Calculated properties

crystal  space group  system  method  remark  result
WMo  Amm2  +0.75% uniaxial strain along [010]  DFT (LDA)  -  density of states within about 0.2 eV of the Fermi energy 0.539 states/eV per atom
Mn2PBr  R3m  -  DFT-PBEsol  doubtful  density of states within about 0.2 eV of the Fermi energy 0.498 states/eV per atom; electron spin polarization in an energy window around E_F -27.92 %
Ba2MnVSb4  I-4m2  +3% biaxial strain in the (001) plane  DFT-PBEsol  not the ground state  density of states within about 0.2 eV of the Fermi energy 0.641 states/eV per atom; electron spin polarization in an energy window around E_F -11.78 %; max. atomic spin moment m_s 3.227 μB; strain energy per atom 9.181 meV/atom; average of the two in-plane principal stresses (tension taken as positive) 1.746 GPa
TaOS  Cmmm  at 8 GPa  DFT (LDA)  -  density of states within about 0.2 eV of the Fermi energy 0.495 states/eV per atom